SnZnCoO₄ [Imma], neutral Sn-on-Co antisite (Sn_Co), cell size N_atoms = 28 by HSE (remark: doubtful: the moment doesn't fit the electron count, so bands are partly filled on this k-mesh) → theoretical gap between filled and empty levels 0.000 eV, net spin moment of the cell 7.75 μB, largest spin moment on one atom 2.638 μB
ZnRbP [P6̄m2] by GGA-PBEsol → bulk modulus 40 GPa
Pt₄S₆TeSe [Cm] by rev-vdW-DF2 → volume 19.4 Å³ per atom
Cd2ZnSeTe2 [I-4m2] by Stillinger-Weber (force field) (remark: without LO-TO splitting) → highest zone-center phonon frequency 266 cm⁻¹
MgAgSb [I-4c2], Ge substituting for Sb, 1 in 8 by LDA (remark: doubtful: it includes the strain energy of another functional's geometry) → substitution energy 0.52 eV
Al₃GaSb₄ [I4̄2m], neutral Sb-on-Ga antisite (Sb_Ga), cell size N_atoms = 32 by HSE → theoretical widest gap near the Fermi level 0.206 eV, theoretical gap between filled and empty levels 0.000 eV
AlInN₂ [Cm], Si atom occupying an Al lattice site (Si_Al) (site 2 of 3), 1 out of 8 by r2SCAN+rVV10 → theoretical widest gap near the Fermi level 1.480 eV, theoretical gap between filled and empty levels 0.000 eV [observed: Al0.5In0.5N (alloy, wurtzite, P63mc): optical gap 2.56 eV (film, sputtered on sapphire, degenerate n-type 10^20-10^21 cm-3, Burstein-Moss shifted)]
Al₂CoMn₂B₂ [Cmmm] by GGA-PBEsol → net magnetic moment 0.13 μB per atom